First-principles data

Q: What does r2SCAN+rVV10 give for germanium-site phosphorus (P_Ge) (next to 2 Ge and 2 Sn) in ordered Sn0.5Ge0.5 (Pm, No. 6) (25% P doping)?
A: The electronic density of states near the Fermi level (within about 0.4 eV) is 0.174 states/eV per atom.

Task: estimate the LDA result for a 2D sheet of PdTa2S3Se3.
Answer: electronic density of states near the Fermi level (within about 0.4 eV) 0.156 states/eV per atom

Task: estimate the PBEsol result for C substituting for N (site 3 of 3) in Ga3AlN3As (P3m1) (1 in 12) (remark: doubtful).
Answer: electronic density of states near the Fermi level (within about 0.4 eV) 0.087 states/eV per atom

Q: What does revPBE give for the (11-20) surface of SrPtAs (P63/mmc) (4.3 Å film) (remark: doubtful)?
A: The electronic density of states near the Fermi level (within about 0.4 eV) is 0.586 states/eV per atom.

Q: What does PBE give for Co substituting for Ni in rammelsbergite (NiAs2) (Pnnm) (1 in 8)?
A: The electronic density of states near the Fermi level (within about 0.4 eV) is 0.340 states/eV per atom.

Q: What does PBE+D3(BJ) give for antimony-site tin (Sn_Sb) in InGaAsSb (P3m1, No. 156) (ε_biaxial = +0.5%, strain plane (0001) in the ordered-cell basis, Sn doping level 11.1%)?
A: The electronic density of states near the Fermi level (within about 0.4 eV) is 0.163 states/eV per atom.

Q: What does PBE give for TiTaNbC3 (P3m1, No. 156)?
A: The electronic density of states near the Fermi level (within about 0.4 eV) is 0.313 states/eV per atom.

Task: estimate the r2SCAN+SOC result for Sr substituting for Th in ThPt2 (Fd-3m) (1 in 8).
Answer: electronic density of states near the Fermi level (within about 0.4 eV) 0.619 states/eV per atom